Computed values

PBEsol + Landauer transport gives C guest atoms at the symmetric (101̄1)[12̄10] tilt boundary of hcp Ru (interstitial occupancy, solute areal density of 1.52×10¹⁴ cm⁻²) (remark: the same calculation in r2SCAN missed its lab check on pure metals' clean boundaries; may not be converged) a solute contribution to the specific grain boundary resistance of 0.122 fΩ m², a specific resistance of 0.406 fΩ m², a 1 − T̄ (T̄ = mean electron transmission probability) of 39.6 % and a Landauer conductance per unit area of 0.9761 ×10¹⁵ S/m².

r2SCAN + Landauer transport gives F at the Σ13 (510)[001] symmetric tilt grain boundary in bcc Mo (interstitial, 1.32 solute atoms per nm²) (remark: this method missed its lab check on pure metals' clean boundaries; may not be converged) a solute contribution to the specific grain boundary resistance of 0.243 fΩ m², a specific resistance of 0.831 fΩ m², a 1 − T̄ (T̄ = mean electron transmission probability) of 50.6 % and a Landauer conductance per unit area of 0.6090 ×10¹⁵ S/m².

r2SCAN + Landauer transport gives Al at the Σ11 (113)[1-10] symmetric tilt grain boundary in fcc Cu (substituting for Cu, 3.14 solute atoms per nm²) (remark: this method missed its lab check on pure metals' clean boundaries; may not be converged) a solute contribution to the specific grain boundary resistance of 0.0578 fΩ m², a specific resistance of 0.123 fΩ m², a 1 − T̄ (T̄ = mean electron transmission probability) of 12.2 % and a Landauer conductance per unit area of 0.9955 ×10¹⁵ S/m².

PBEsol + Landauer transport gives O-decorated Σ11 (113)[11̄0] STGB of FCC Rh (interstitial occupancy, solute areal density of 1.19×10¹⁴ cm⁻²) (remark: the same calculation in r2SCAN missed its lab check on pure metals' clean boundaries; may not be converged) a solute contribution to the specific grain boundary resistance of 0.044 fΩ m², a specific resistance of 0.245 fΩ m², a 1 − T̄ (T̄ = mean electron transmission probability) of 36.6 % and a Landauer conductance per unit area of 1.490 ×10¹⁵ S/m².